Calculated properties

rhombohedral intermetallic ScZr$_{3}$Zn$_{8}$ (R3m, No. 160) by DFT-r2SCAN => elastic stiffness C11 200 GPa, elastic stiffness C12 62.5 GPa, elastic stiffness C13 59.4 GPa, elastic stiffness C33 202 GPa, elastic stiffness C44 66.7 GPa, elastic stiffness C14 -3.1 GPa
monoclinic Sr$_{2}$LiB$_{5}$O$_{10}$ (P2$_{1}$/m, No. 11) by r²SCAN + SOC => spin splitting of the valence band 0.00 meV, spin-splitting parameter α of the valence band 0.00 eV Å, spin splitting Δ$_{CB}$ 0.00 meV, coefficient α of the linear-in-k spin splitting in the conduction band 0.00 eV Å